Calculated properties

When lithium niobite (LiNbO2) is calculated with DFT-r2SCAN, the electronic permittivity by r2SCAN is 8.26.
When Ba3Y4O9 in R3 is calculated with DFT-r2SCAN, the electronic permittivity by r2SCAN is 3.90.
When Ba4BiGaSb2O12 in P4/m is calculated with DFT-r2SCAN, the electronic permittivity by r2SCAN is 4.88.
We ran DFT-r2SCAN on Na4Zn3V3O12Cl in R3c and found that its electronic permittivity by r2SCAN is 3.03.
We ran DFT-r2SCAN on CsNbO3 in P21/c and found that its electronic permittivity by r2SCAN is 3.39.
When LiBe2GaSe4 in I-42m is calculated with DFT-r2SCAN, the electronic permittivity by r2SCAN is 5.67.
We ran DFT-r2SCAN on Al2Ti2SiO9 in C2/c and found that its electronic permittivity by r2SCAN is 4.57.
When BeMoO4 (beryllium molybdate) in P3121 is calculated with DFT-r2SCAN, the electronic permittivity by r2SCAN is 3.06.